Cu diffusion along the Σ13 (31-40)[0001] symmetric tilt grain boundary in hcp Ru was studied in r²SCAN (remark: this method missed its lab check), where its energy barrier for migration along [0001] of the pair formed by Cu on a Ru site and a Ru vacancy equals 1.62 eV, its energy barrier for migration along [5-720] of the pair formed by Cu on a Ru site and a Ru vacancy equals 1.78 eV, its activation energy for migration of the Cu interstitial or interstitialcy along [0001] equals 1.56 eV and its activation energy for migration of the Cu interstitial or interstitialcy along [5-720] equals 1.96 eV.